DFT results

crystal; symmetry; case; method; remark; result
bare, unpassivated (110) RuAl; -; "surface Ru atom (bonded to 6 Al and 4 Ru, and to Cl of the adsorbate; 0.1 Å above the adsorbate-free surface's top heavy atom) beside intact adsorbed PCl3, coverage 1.00 per nm²"; r²SCAN on r²SCAN+rVV10 geometries; at best metastable, as a reacted form is lower; "Ru Bader charge (ground state) -1.50 e; final-state Bader charge of Ru, including the core-hole charge -1.37 e"
(2×2)-O/Ru(0001) (0.25 ML, hcp hollow); -; "surface Ru atom (bonded to H and 9 Ru, and to Se of the adsorbate; 1.1 Å below the adsorbate-free surface's top heavy atom) beside reacted H2Se (split into HSe (on Ru) and H (on Ru)), coverage 0.99 per nm²"; r²SCAN on r²SCAN+rVV10 geometries; other products may be lower; "Ru Bader charge (ground state) 0.08 e; final-state Bader charge of Ru, including the core-hole charge -0.23 e"
W; Pm-3n; vacancy-assisted Ru migration, on W's site, paired with a vacancy of W; DFT-r2SCAN; -; "ruthenium Bader net charge in the minimum-energy state -0.97 e; magnetic moment of the ruthenium atom in the minimum-energy configuration 0.0 μB; ΔV_rel (ground state) -9.2 Å³; d_min(Ru-W) in the lowest-energy configuration 2.73 Å"
Ru atom inserted into amorphous Ta2O5; -; charge +3, mean over cells' lowest sites; DFT-r2SCAN; a learned potential made the glass; "net atomic charge of Ru from Bader analysis 1.55 e; total magnetic moment 1 μB"